Simulation summary

When GeSi$_{7}$ in No. 6 (+1.2% uniaxial strain along [001]) is calculated with GFN1-xTB (tight binding) (remark: without LO-TO splitting), the ω$_{max}$(Γ) is 439 cm-1.

We ran PET-OMAD-S (machine-learned potential) on RbKH$_{2}$ in No. 123 (remark: without LO-TO splitting) and found that its ω$_{max}$(Γ) is 730 cm-1.

When Cs$_{2}$FBr in No. 225 is calculated with PBEsol (remark: without LO-TO splitting), the ω$_{max}$(Γ) is 108 cm-1.

We ran PBE on matlockite-type BaFI in P4/nmm (-2.25% uniaxial strain along [110], other dimensions held) (remark: without LO-TO splitting) and found that its ω$_{max}$(Γ) is 243 cm-1.

We ran revPBE+D3(BJ) on RbAgO in No. 129 (remark: without LO-TO splitting) and found that its ω$_{max}$(Γ) is 541 cm-1.

We ran PBE on alpha′-CoFe (-3% uniaxial strain along [110]) (remark: without LO-TO splitting) and found that its ω$_{max}$(Γ) is 255 cm-1.

We ran PBE on KCdF$_{3}$ (potassium cadmium fluoride) in No. 221 (on the lattice of KZnF3) (remark: without LO-TO splitting) and found that its ω$_{max}$(Γ) is 670 cm-1.

We ran r2SCAN on MgCdTe$_{2}$ in No. 160 (remark: without LO-TO splitting) and found that its ω$_{max}$(Γ) is 250 cm-1.

We ran PET-OMAD-S (machine-learned potential) on WMoAl$_{10}$ in No. 149 (remark: without LO-TO splitting) and found that its ω$_{max}$(Γ) is 393 cm-1.

We ran PET-MAD-S 1.6 (machine-learned potential) on hcp hafnium (remark: without LO-TO splitting) and found that its ω$_{max}$(Γ) is 110 cm-1.

When Ti8Si7Ge in Fmmm is calculated with PET-MAD-S 1.6 (machine-learned potential) (remark: without LO-TO splitting), the ω$_{max}$(Γ) is 400 cm-1.

We ran PET-OMat-S (machine-learned potential) on In2PAs in P-4m2 (+1.5% biaxial strain in the (001) plane) (remark: without LO-TO splitting) and found that its ω$_{max}$(Γ) is 274 cm-1.